compound	symmetry	case	theory	remark	result
bare TiO$_{2}$(110) in the rutile structure	-	ordered monolayer of the alcohol C12H26O (R-OH → RO* + H*, R = dodecyl, H* on a surface anion), 3.49 molecules per nm², 2 per cell	rev-vdW-DF2	this kind of calculation missed its lab check; sensitive to the slab's thickness; protons moved, so the layer isn't quite the equation's product	ML thickness (top atom of uncoated substrate to top atom of film, leaving out H) 10.1 angstrom
3C-silicon carbide	-	fluorine on the carbon site, charge +2, 1 unpaired electron, no free-carrier scattering, 1e20 defects/cm³	HSE06 (partly with r2SCAN force constants) + T-matrix and Boltzmann transport	the same calculation in r2SCAN missed its lab check on dopants that give free carriers; the defect's scattering is probably a little low; leaves out scattering by the defect's spin or reorientation; may not be converged in the phonon mesh; from a small supercell, whose images affect the defect strongly; rough, as an atom is too loosely held to be harmonic	phonon thermal conductivity at 300 K with mean free paths limited to 20 nm by boundary scattering 30.3 W/(m·K); phonon thermal conductivity at 300 K with mean free paths limited to 100 nm by boundary scattering 65.4 W/(m·K); phonon thermal conductivity at 300 K with mean free paths limited to 1000 nm by boundary scattering 105 W/(m·K)
a shorted capacitor of wurtzite AlN (0001) between W(110) electrodes	-	8 cation planes thick, bcc W strained to fit the film, abrupt single-domain model, polarized from bottom to top, with one N vacancy in the layer of cation plane 4 from the bottom, one per 42 Å², neutral cell, planes counted from the interface that the polarization points away from	r2SCAN+rVV10	not checked against measurements	N(E$_{F}$) in cation plane 7 0.0038 per eV per cation; N(E$_{F}$) in cation plane 8 0.019 per eV per cation
clean GaP(001)-2×4 with mixed dimers	-	reaction AsH2C(CH3)3(g) → AsHC(CH3)3* + H* (dissociative adsorption; AsHC(CH3)3 goes to the Ga atom and H to the P atom) at the two atoms of one dimer (bare Ga and bare P), 2.36 nm² cell	rev-vdW-DF2//r2SCAN+rVV10	not checked against measurements	reactant adsorption energy (negative if bound) -0.76 eV; energy change on forming the product from the separated reactants -1.02 eV
rutile tin dioxide	P4$_{2}$/mnm	interstitial nitrogen diffusion, path: the lowest for long-range travel along one line, charge +1	DFT-r2SCAN	a change of spin could lower the barrier; a rival form or path lies close; the supercell may bias an open shell's anisotropy; not checked against measurements	strain derivative of the migration barrier for biaxial strain in the (001) plane (tensile positive) 4 meV/%; min. dE_m/dε over orientations (uniaxial stress ∥ [100], tensile ε > 0) -10 meV/%; upper limit over orientations of the slope of hopping barrier versus tensile strain, uniaxial loading along [100] 11 meV/%
post-reaction adduct of Pt(acetylacetonate)2 + SiCl$_{4}$ → Pt(acetylacetonate)Cl + SiCl$_{3}$OC(CH$_{3}$)(CHC(CH$_{3}$)(O)) in the gas phase	-	singlet; acac: acetylacetonate	ωB97X-D3(BJ)	-	interatomic distance R(Pt-O) for the bond cleaved during the reaction 3.37 angstrom; Pt-O MBO (bond broken on reaction) 0.00; interatomic distance R(Si-Cl) for the bond cleaved during the reaction 2.45 angstrom; Si-Cl MBO (bond broken on reaction) 0.56; Pt-Cl bond distance (bond that forms during the reaction) 2.29 angstrom; Mayer bond order of the Pt–Cl bond formed in the reaction 0.64
amorphous ZrO2 on amorphous Al2O3	-	Al atom (bonded to 4 O at 1.72 to 2.08 Å; 1.8 Å from the defect's centre; 1.6 Å into the amorphous Al2O3 from the interface) at an O vacancy (charge 0; 2.0 Å into the amorphous Al2O3 from the interface) in a stack	r2SCAN ΔSCF on HSE06 geometries	atoms' shifts narrowly missed their lab check; one small model of the interface; the frozen core made Al's shifts 12% off in test molecules	core-level shift (CLS) of Al 2p from its mean binding energy inside the pristine (defect-free) amorphous Al$_{2}$O$_{3}$ -1.22 eV
monoclinic hafnium oxide	-	boron on the hafnium site, charge -1, B relaxed off the site, like an interstitial beside a vacancy	PBEsol (partly with r2SCAN force constants) + T-matrix	not checked against measurements; the defect's scattering is probably a little low; a charged defect's resonance can depend on the cell's size; the host's anharmonic force constants fit less well than usual	f$_{res}$,min from the phonon scattering phase shifts, sharp or broad resonance 4.3 THz